hexagonal Hf3Rh2In3 (space group P-62m), substitutional iridium on the rhodium site (Ir_Rh), 1 in 6 / vdW-DF-cx (remark: doubtful: it includes the strain energy of another functional's geometry) / substitution energy: -0.18 eV
tetragonal LaGa2Al2 (space group I4/mmm), substitutional barium on the lanthanum site (Ba_La), 1 in 9 / HSE06 (remark: doubtful: it includes the strain energy of another functional's geometry) / substitution energy: 0.92 eV